{"compound": "D019 Al3Y(0001) with one adsorbed O atom per cell", "system": "surface unit cell of area 137 Å²", "method": "r2SCAN + Boltzmann transport", "remark": "this method missed its lab check on pure metals; includes a change of the whole surface's reconstruction", "diffuseness 1 - p of electron scattering (share of drift momentum lost, 0 if specular)": 0.621, "added resistivity times thickness per surface of a thick film [μΩ cm nm]": 37.22, "diffuse-scattering cross-section per defect [Å²]": 39.6, "rise in resistivity times thickness over the clean surface's, scaled to one defect per nm² [μΩ cm nm]": 23.77}
{"compound": "a-In–Ga–Zn–O with cation ratio In:Ga:Zn = 1:3:6", "system": "Zn atom (neighbours O at 1.88, 1.91, 1.95 and 2.32 Å; nearest metal Ga at 2.95 Å; 4.86 Å from the defect) at an O vacancy holding one H (charge 0; as H on metal; the missing O was bonded to 1 Ga and 3 Zn; nearest metals Ga at 1.8 Å, Zn at 2.0 Å, Zn at 2.0 Å, Zn at 2.6 Å and In at 3.3 Å)", "method": "HSE06 on r2SCAN geometries", "remark": "a learned potential made the glass; this form is never the stable one in HSE06", "net s spin on the atom (in its PAW sphere) [electrons]": 0.002, "net p spin on the atom (in its PAW sphere) [electrons]": 0.001, "net d spin on the atom (in its PAW sphere) [electrons]": 0.000}
{"compound": "non-crystalline InGaZnO4 with 6.9 surface OH groups per square nanometer", "system": "reaction O-H* + Hf(NMe2)4 → O-Hf(NMe2)3* + HNMe2 (Hf(NMe2)4 = tetrakis(dimethylamido)hafnium), A = 1.16 nm², P = 10 Pa", "method": "transition-state theory on rev-vdW-DF2//r2SCAN+rVV10", "remark": "this method missed its lab check on sticking probabilities; a lower path may exist; a lower, reacted state exists; one patch of a glass that a learned potential made; the slab has a lower form", "log10 of the net rate per site in s⁻¹, ignoring competing reactions (150 °C)": 4.1, "log10 of the net rate per site in s⁻¹, ignoring competing reactions (250 °C)": 4.1, "log10 of the net rate per site in s⁻¹, ignoring competing reactions (350 °C)": 4.0, "log10 of the net rate per site in s⁻¹, ignoring competing reactions (450 °C)": 4.0}
{"compound": "non-crystalline SiO2 with 4.1 surface OH groups per square nanometer", "system": "reaction [C4H9O3P]H* + MoCl5 → [C4H9O3P]MoCl4* + HCl at a full inhibitor layer of butylphosphonic acid (bound by BuPO3H2 + OH* → PC4H10O3* + H2O; 3.4 per nm²), less one molecule per cell,, A = 1.45 nm², P = 10 Pa", "method": "transition-state theory on rev-vdW-DF2//r2SCAN+rVV10", "remark": "not checked against measurements; no saddle was found; one patch of a glass that a learned potential made; the products lie above the transition state; the slab has a lower form; with estimated vibrations", "log10 of the reaction probability per collision (400 °C)": -1.0}
{"compound": "third transition state in the aqueous cleavage of the Si-N bond of Si(NH2)2-NH in the ring Si(NH2)2NH(SiH2NH)2 (a cluster model of silicon nitride) by OH⁻", "system": "3 further explicit waters, etchant at 1 mol/L, associative path; at this point: H transfer", "method": "ωB97M-V/SMD//B3LYP-D4", "Si-N Wiberg bond order (bond to the leaving group)": 0.51, "intrinsic atomic orbital charge on the central Si [e]": 1.71, "intrinsic atomic orbital charge on the leaving N [e]": -1.03}
{"compound": "amorphous Al2O3 with 7.2 OH per nm²", "system": "reaction O-H* + MoCl5 → O-MoCl4* + HCl at a full inhibitor layer of butylphosphonic acid (bound by BuPO3H2 + OH* → PC4H10O3* + H2O; 5.4 per nm²), less one molecule per cell,, 1.11 nm² cell, gas at 10 Pa", "method": "transition-state theory on rev-vdW-DF2//r2SCAN+rVV10", "remark": "not checked against measurements; from a constrained structure, not a true saddle; one patch of a glass that a learned potential made; the reference layer relaxed to a lower form; the slab has a lower form; the true top may be higher; with estimated vibrations", "log10 of the net rate per site in s⁻¹, ignoring competing reactions (250 °C)": -17.4, "log10 of the net rate per site in s⁻¹, ignoring competing reactions (400 °C)": -14.1, "log10 of the net rate per site in s⁻¹, ignoring competing reactions (550 °C)": -11.9}
{"compound": "beta-Si3N4", "system": "C at the N position adjacent to P at the Si position, minimum-energy configuration at every charge state", "method": "DD-r2SCAN", "remark": "the pair may not be bound; not checked against measurements", "relaxation volume (charge -2, Fermi level at the valence band top) [Å³]": 5.7, "relaxation volume (charge -2, Fermi level at the conduction band bottom) [Å³]": 1.2, "slope of the formation energy with tensile biaxial strain in the (001) plane (charge -2, Fermi level at the valence band top) [meV/%]": -219, "slope of the formation energy with tensile strain under uniaxial stress along [100] (charge -2, Fermi level at the valence band top, minimum over orientations) [meV/%]": -112, "slope of the formation energy with tensile strain under uniaxial stress along [100] (charge -2, Fermi level at the valence band top, maximum over orientations) [meV/%]": 34}
{"compound": "second intermediate in the aqueous cleavage of the Si-H bond of Si-H on the dimer of a nine-atom cage cut from Si(100) and capped with H (a cluster model of silicon) by F⁻", "system": "3 further explicit waters, etchant at 1 mol/L, associative path; at this point: adduct", "method": "B3LYP-D4/C-PCM", "Si-H distance (bond to the leaving group) [Å]": 1.496, "Si-F distance (new bond) [Å]": 1.916, "angle between the new bond and the bond to the leaving group [degrees]": 86}
{"compound": "clean Ru(0001)", "system": "ordered monolayer of the carboxylic acid C13H26O2 (R-COOH → RCOO* + ½ H2, R = dodecyl), coverage 4.54 molecules nm⁻², 2 per surface cell", "method": "optB88-vdW on rev-vdW-DF2 geometries", "remark": "not checked against measurements", "reaction energy per molecule (from the uncoated surface and the gas, negative if favourable) [eV]": -2.82}
{"compound": "the gas-phase dissociation BH2(CO) → BH2 + CO", "method": "PBE0-D3(BJ)//ωB97X-D3(BJ)", "remark": "not checked against measurements", "bond dissociation energy at 0 K [eV]": 2.57}
{"compound": "SnTiSb", "space_group": "No. 70", "system": "r2SCAN-optimized geometry with lattice parameters a < b < c", "method": "HSE06", "ballistic conductance per area (across the (111) plane) [×10¹⁵ S/m²]": 0.363}
{"compound": "electron-impact dissociative attachment of InHI gas forming InH and I⁻", "method": "CCSD(T)//ωB97X-D3(BJ)", "remark": "not checked against measurements", "thermochemical threshold energy at 0 K [eV]": -1.44}
{"compound": "CH3N(CH2)NH2 adsorbed on Rh(111)", "method": "rev-vdW-DF2", "shortest bond from adsorbate C to surface Rh [Å]": 2.07, "shortest bond from adsorbate N to surface Rh [Å]": 2.13, "C-N bond length within the adsorbate [Å]": 1.48, "N-N bond length within the adsorbate [Å]": 1.46}
{"compound": "2×1-reconstructed Si(001), otherwise H-terminated", "system": "reaction SiHCl3(g) → SiHCl2* + Cl* (dissociative adsorption; SiHCl2 goes to the C atom and Cl to the Si atom) at the two atoms of one dimer (bare Si and bare C), surface supercell of 2.36 nm²", "method": "RPBE//r2SCAN+rVV10", "remark": "not checked against measurements", "adsorption energy before reaction (negative if bound) [eV]": 0.24, "reaction energy (from the separated reactants to the product) [eV]": -1.28}
{"compound": "H/Si(100)-(2×1) (1 H per dimer atom) vs a-SiO2 (OH density 4.1 nm⁻²)", "system": "initial uptake of Mo(C6H6)2 with no inhibitor, precursor supplied at 10 Pa", "method": "transition-state theory on HSE06-D3(BJ)//r2SCAN+rVV10 (no better than guessing on published processes)", "remark": "r2SCAN+rVV10 missed its lab check on sticking probabilities; first steps on ideal surfaces, not a film's selectivity; one patch of a glass that a learned potential made; the limits are for a further step that takes 1 s or no time; the slab has a lower form; this approach missed its lab check on selectivity; uptake on H-terminated Si is rough; uptake on SiO2 may be too low", "lower limit of log10 of the uptake rate on H-terminated Si over that on SiO2 (150 °C)": -11.2, "lower limit of log10 of the uptake rate on H-terminated Si over that on SiO2 (250 °C)": -8.8, "lower limit of log10 of the uptake rate on H-terminated Si over that on SiO2 (350 °C)": -7.2, "upper limit of log10 of the uptake rate on H-terminated Si over that on SiO2 (150 °C)": -8.7, "upper limit of log10 of the uptake rate on H-terminated Si over that on SiO2 (250 °C)": -4.2, "upper limit of log10 of the uptake rate on H-terminated Si over that on SiO2 (350 °C)": -1.1}
{"compound": "regular Al-O bond near the interface of Al2O3 on Ga-terminated GaAs(001)", "system": "1.2 Å into the amorphous Al2O3 from interface 1, the upper cation-terminated (001) face of GaAs against Al2O3, total charge 0, reaction: Al-O + H2O → Al-OH + H-O", "method": "HISS", "remark": "one path at one site in one model; not checked against measurements", "energy of the initial state relative to the neutral site alone and H2O in the gas [eV]": -0.37, "energy of the transition state relative to the neutral site alone and H2O in the gas [eV]": 0.72, "energy of the final state relative to the neutral site alone and H2O in the gas [eV]": 0.58}
{"compound": "pseudomorphic Zn film on Ir(110)", "method": "RPBE", "remark": "the same calculation in r2SCAN+rVV10 missed its lab check on wetting", "energy per atom to add monolayer 1 from the unstrained bulk metal (negative if it wets) [eV]": -1.34, "energy per atom to add monolayer 2 from the unstrained bulk metal [eV]": 0.08, "energy per atom to add monolayer 3 from the unstrained bulk metal [eV]": -0.11, "change in surface energy from the first monolayer, against the bulk metal [J/m²]": -2.01, "binding energy per atom of the first monolayer against free atoms (positive if bound) [eV]": 2.08, "energy per atom to bury the first monolayer under the substrate's top layer [eV]": 1.08}
{"compound": "fluorinated bixbyite In2O3(111), F areal density 3.4 × 10¹⁴ cm⁻²", "system": "reaction In* + 3 F* + 2 H2(g) → In vacancy + InH2F(g) + 2 HF(g) at a top In atom (originally bonded to 3 O and 3 F), cell area 1.78 nm²", "method": "rev-vdW-DF2//r2SCAN+rVV10", "remark": "r2SCAN+rVV10 missed its lab check on which materials etch", "overall reaction energy per atom removed [eV]": 6.04}
{"compound": "amorphous In-Ga-Zn oxide (In:Ga:Zn = 2:3:1)", "system": "O atom (neighbours Ga at 1.87 Å (which has 4 O), Ga at 1.88 Å (4 O), Zn at 2.03 Å (4 O); 2.4 Å from the defect) at interstitial H (charge 0; as H on metal; nearest metals Zn at 1.8 Å, Ga at 2.2 Å, In at 2.5 Å, Ga at 3.2 Å and Ga at 3.4 Å)", "method": "r²SCAN", "remark": "a learned potential made the glass; the structure isn't a minimum in HSE06; this form is never the stable one in HSE06", "isotropic ¹⁷O hyperfine coupling [MHz]": -23.3, "principal ¹⁷O hyperfine value (smallest in size) [MHz]": -13.7, "principal ¹⁷O hyperfine value (middle in size) [MHz]": -14.3, "principal ¹⁷O hyperfine value (largest in size) [MHz]": -41.9}
{"compound": "one Ni atom on a substrate-free 1H-MoSe2 single layer with an isolated Se vacancy in the upper atomic plane of Se", "system": "saddle-point geometry for through-sheet diffusion", "method": "r2SCAN+rVV10", "deformation energy of the sheet [eV]": 2.21}
{"compound": "bare Pt(111)", "system": "one impact of a neutral 6.8 eV Xe atom, incident at 45° from the normal, on a line that passes 1.59 Å from Pt at the top and 1.69 Å from Pt at the top, slab at 0 K, depths below the host's highest atom, negative above it", "method": "r2SCAN molecular dynamics", "remark": "one trajectory, not a mean", "depth of the projectile (at 113.7 fs) [Å]": -1.90, "depth of the projectile (at 136.4 fs) [Å]": -1.83, "depth of the projectile (at 193.3 fs) [Å]": -2.31, "depth of the projectile (at 246.8 fs) [Å]": -3.06, "depth of the projectile (at 299.8 fs) [Å]": -3.82, "depth of the projectile (at 353.2 fs) [Å]": -4.58}
{"compound": "bare (010) surface of β-Ga2O3", "system": "reaction Ga* + Al(CH3)3(g) → [1 Al in Ga's place]* + Ga(CH3)3(g) at a top Ga atom (originally bonded to 3 O), cell area 1.37 nm²", "method": "RPBE//r2SCAN+rVV10", "remark": "not checked against measurements; the surface is metastable, as it has a lower form", "reaction energy of the conversion [eV]": -2.39}
{"compound": "trisilylamine adsorbed on hydroxylated wurtzite ZnO(10-10), with 3.0 terminal OH, 3.0 bridging OH and 3.0 H2O per nm²", "system": "coverage 0.75 per nm², reacted: split into Si3NOH9 (with OH from the surface, unbound) and H (on Zn), 1 Si-H bond opened", "method": "r2SCAN+rVV10", "remark": "not checked against measurements; other products may be lower", "reactive adsorption energy from the gas (negative if exothermic) [eV]": -1.02}
{"compound": "decomposition of surface-bound AlH3Cl to surface-bound AlH2Cl and hydrogen adatom on Mo(110)", "method": "harmonic transition-state theory on rev-vdW-DF2", "remark": "this method missed its lab check on barriers; a bond is so stretched that an adsorbate may be little more than its pieces; the program warned about an electronic state; the barrier may be too low, as DFT didn't follow the whole path", "log10 of the forward rate constant in s⁻¹ (200 °C)": 8.5, "log10 of the forward rate constant in s⁻¹ (300 °C)": 9.3, "log10 of the forward rate constant in s⁻¹ (400 °C)": 9.9}